formula; system; theory; remark; quadrupole coupling C_Q of ¹⁷O [MHz]; field-gradient asymmetry η
InGaZnO4 (amorphous, quench rate = 270 K/ps); "O atom (bonded to 1 In and 3 Zn; 3.26 Å from the defect) at an O vacancy (charge +2; the missing O was bonded to 1 In, 1 Ga and 2 Zn; nearest metals In at 2.4 Å, Zn at 2.4 Å, Ga at 2.6 Å, Zn at 3.0 Å and Zn at 3.2 Å)"; r2SCAN meta-GGA; "such values missed their lab check; a learned potential made the glass; the sign means little, as η is near 1"; 2.25; 0.99